Formula, Symmetry, Case, Theory, Remark, Result
In2ZnPd2, P4/mbm, "(1 0 0) slab, slab thickness = 10.3 Å", optPBE-vdW, -, work function 4.6 eV
Zn2Ge3O8, C2/m, "(1 0 0) slab, slab thickness = 14.4 Å", LDA, -, ionization potential 6.7 eV
Zn8IrMg3, P3m1, "neutral Zn antisite on the Mg site (next to 3 Ir, 1 Mg and 12 Zn), 36 atoms per supercell, pure elements as reference", r2SCAN+SOC, doubtful: it includes the strain energy of another functional's geometry, formation energy 0.9 eV
LuZn2, Imma, "(110) surface, 7.3 Å film", HISS, doubtful: it includes the strain energy of another functional's geometry, surface energy 1.5 J/m2
Pt3SrSi2, P6/mmm, "Sb incorporated on the Si sublattice, 8.33% Sb-doped", r2SCAN, -, lattice constant a 5.764 Å; lattice constant c 3.770 Å; mean distance from the doped site to its 6 nearest neighbours 2.717 Å; change in volume per atom 3.153 %
L12 Cu3Pt, -, -, SG4, -, density of states within about 0.4 eV of the Fermi level 0.514 states/eV per atom
Pd3Sb2, Ibam, -, r2SCAN, -, density of states within about 0.2 eV of the Fermi level 0.390 states/eV per atom
ZrTl4Te4, C2/m, -, MACE-MPA-0 (machine-learned potential), doubtful: it relaxed to a cell whose proportions differ from the given one's by over 8%, formation energy -0.5 eV/atom
Rh3Ti2, -, "(001)-oriented film, thickness ~8 Å, Co replacing the outermost Rh atoms", WC, -, density of states within about 0.2 eV of the Fermi level 0.771 states/eV per atom; spin polarisation near the Fermi level 43.10 %; largest spin moment on one atom 0.549 μB
SnHfO4, Pmmm, "neutral Hf vacancy (site 2 of 2), 24 atoms per supercell, pure elements as reference", r2SCAN-L, doubtful: it includes the strain energy of another functional's geometry, formation energy 17.9 eV
Zn2Au2Pd5, C2/m, "(1 0 0) slab, slab thickness = 11.2 Å", r2SCAN, -, surface energy 1.5 J/m2
Ba2Pd6GeAs, R-3m, "(11-20) surface, 10.0 Å film", r2SCAN, -, density of states within about 0.2 eV of the Fermi level 0.293 states/eV per atom